In9RhTe8 [R-3]
functional: r2SCAN+rVV10
bulk modulus: 49 GPa

Zr2VW2ReO16 [Pm, No. 6]
functional: r2SCAN+rVV10
bulk modulus: 33 GPa